First-principles data

Crystal, Symmetry, System, Theory, Result
ZnS, -, "(110) film, about 10 Å thick, with Se for the outermost S", HSE06+D3(BJ), computed band gap 3.25 eV
SnSi5GeC5, Pm, -, DFT-r2SCAN, mean distance from Ge to its 4 nearest neighbours 2.242 Å; mean distance from C to its 4 nearest neighbours 1.988 Å
CsZnF3, Pm-3m, -, DFT-PBEsol, static permittivity 9.8
Heusler Ni2MnSb, -, -, DFT-PBE, density of states within about 0.4 eV of the Fermi level 0.587 states/eV per atom; spin polarisation near the Fermi level -12.88 %; largest spin moment on one atom 3.601 μB